Computed values

Within vdW-DF-cx, a neutral Si-on-C antisite defect (SiC) (site 2 of 8) in TaSi7C8 (Cm, monoclinic) (32 atoms per supercell) is found to have a DOS within ~0.4 eV of EF of 0.118 states/eV per atom. The (110) surface of Au2CuSn4 (C2/m) (3.9 Å film) was studied in r²SCAN, where its E_vac − EF equals 4.37 eV. Within r²SCAN, YbPt5 (P6/mmm, hexagonal) (remark: doubtful: two programs disagree under PBEsol) is found to have a heat of formation of -0.70 eV atom⁻¹. Sb substituting for Mg in MgVO3 (Cmcm) (1 in 6) was studied in HISS, where its calculated widest band gap in the vicinity of the Fermi level equals 3.869 eV, its calculated electronic gap between occupied and empty levels equals 3.869 eV, its total magnetic moment per cell equals 7 μ_B and its largest single-site spin moment (m_max) equals 1.574 μ_B.